Formula & Space group & Theory & Result \\
\hline
ThPuCl$_6$ & R-3 & r²SCAN+rVV10 & site moments (Th) 0.10 μB; site moments (Pu) 5.36 μB \\
Sc$_4$GeN$_3$ & P6$_3$/mmc & r2SCAN & plasma frequency 3.36 eV; rms Fermi velocity 6.28 ×10⁵ m/s; resistivity times mean free path 28.3 ×10⁻¹⁶ Ω m²; lowest plasma frequency 1.42 eV; highest plasma frequency 3.99 eV; resistivity times mean free path along best axis 20.4 ×10⁻¹⁶ Ω m² \\
Ca2CrZrO6 & P21/c & r²SCAN+U & electron mass (at 16° from the normal to the bc plane) 8.1 m_e; electron mass (along b) 18 m_e; electron mass (at 16° from c) 18 m_e \\
KMn$_2$Cr$_3$Te$_8$ & C2/m & r²SCAN+rVV10 & calculated band gap with spin-orbit coupling 0.00 eV \\
K$_2$Zn(H$_2$P$_2$O$_7$)$_2$·2H$_2$O & P-1 & HSE06 & calculated least direct gap 7.17 eV; calculated band gap with spin-orbit coupling 7.13 eV \\
Ca$_3$Ga$_2$Si$_3$O$_{12}$ garnet & - & r2SCAN & field gradient Vzz (Ca) -3.49 ×10²¹ V/m²; field gradient's asymmetry (Ca) 0.19; quadrupole coupling size (Ca) 3.45 MHz; highest NQR line (Ca) 0.736 MHz; field gradient Vzz (Ga) 2.64 ×10²¹ V/m²; field gradient's asymmetry (Ga) 0.00 \\
Y6GeP2S3 & C2/m & r2SCAN & reflectance (450 nm) 26 %; reflectance (550 nm) 26 %; reflectance (633 nm) 27 %; reflectance (650 nm) 27 % \\
Ra3PbS4 & Pmmm & r²SCAN+rVV10 shifted to the HSE06 gap & calculated onset above band gap 0.03 eV; onset of direct absorption at 10 per μm 2.92 eV; direct absorption at 589 nm 0.00 per μm; efficiency of an ideal solar cell 0.5 μm thick by direct absorption 7.7 % \\
ScRu$_2$Si & Fm-3m & r2SCAN & interband ε2 (3 eV) 7.0; interband ε2 (5 eV) 24 \\
Pt$_2$ZnAl$_2$ & P4/mbm & r2SCAN & reflectance (450 nm) 63 %; reflectance (550 nm) 60 %; reflectance (633 nm) 60 %; reflectance (650 nm) 60 % \\
C$_{16}$H$_8$Ag$_2$F$_6$N$_2$O$_4$ & C2/c & r²SCAN+rVV10 & mean Bader charge (Ag) 0.70 e; mean Bader charge (C) 0.59 e; mean Bader charge (O) -1.24 e; mean Bader charge (N) -1.27 e; mean Bader charge (H) 0.10 e; mean Bader charge (F) -0.68 e \\
Mg$_2$Zr$_7$ & P-31m & r2SCAN & field gradient Vzz (Mg) -1.07 ×10²¹ V/m²; field gradient's asymmetry (Mg) 0.00; quadrupole coupling size (Mg) 5.14 MHz; highest NQR line (Mg) 1.54 MHz \\
LaEuI$_4$ & C2/c & r²SCAN+rVV10 & nearest neighbours (Eu–I) 3.29 Å; nearest neighbours (La–I) 3.29 Å \\
KGdP$_4$O$_{12}$ & P2$_1$ & r2SCAN & mean Bader basin volume (K) 19.9 Å³; mean Bader basin volume (Gd) 14.1 Å³; mean Bader basin volume (P) 2.9 Å³; mean Bader basin volume (O) 16.2 Å³ \\
Ti$_6$NSe$_2$ & C2/m & r2SCAN & shear modulus 76.5 GPa; Young's modulus 197 GPa; Poisson ratio 0.29; density 5.80 g/cm³; hydrostatic bulk modulus 151 GPa; universal anisotropy index 0.66 \\
Ba3Zn2Ga2 & C2/m & r2SCAN & electrons per atom (filled shells, Ba 5p) 6.0; band centre from the Fermi level (filled shells, Ba 5p) -14.11 eV; electrons per atom (filled shells, Zn 3d) 10; band centre from the Fermi level (filled shells, Zn 3d) -7.40 eV; electrons per atom (filled shells, Ga 4s) 1.5; band centre from the Fermi level (filled shells, Ga 4s) -5.84 eV \\
Sr$_3$Zn$_2$Sb$_4$ & C2/m & r²SCAN+rVV10 & plasma frequency 1.32 eV; rms Fermi velocity 4.18 ×10⁵ m/s; resistivity times mean free path 126 ×10⁻¹⁶ Ω m²; lowest plasma frequency 0.41 eV; highest plasma frequency 1.70 eV; resistivity times mean free path along best axis 79.1 ×10⁻¹⁶ Ω m² \\
L12 ZrRh$_3$ & - & r2SCAN & field gradient Vzz (Zr) 0.00 ×10²¹ V/m²; field gradient Vzz (Rh) -4.51 ×10²¹ V/m²; field gradient's asymmetry (Rh) 0.00 \\
RbPuVS$_4$ & P2$_1$/m & r²SCAN+rVV10 & magnetisation 0.39 T \\
Rh$_5$PdSn$_3$ & P6$_3$/mcm & r2SCAN & plasma frequency 2.91 eV; rms Fermi velocity 2.40 ×10⁵ m/s; resistivity times mean free path 16.2 ×10⁻¹⁶ Ω m²; lowest plasma frequency 2.25 eV; highest plasma frequency 3.18 eV; resistivity times mean free path along best axis 14.6 ×10⁻¹⁶ Ω m² \\
Ca$_2$FePt$_3$Si$_4$ & P-4m2 & r2SCAN & nearest neighbours (Fe–Si) 2.43 Å; nearest neighbours (Pt–Si) 2.43 Å; nearest neighbours (Ca–Si) 3.16 Å \\
YPu$_2$Br$_6$ & C2/m & r²SCAN+rVV10 & net moment 1.37 μB/atom \\
maricite NaMnPO4 & Pnma & HSE06 & calculated least direct gap 5.07 eV \\
Ti(CO$_3$)$_2$ & P2$_1$/c & r2SCAN & r2SCAN gap without the coupling 2.32 eV \\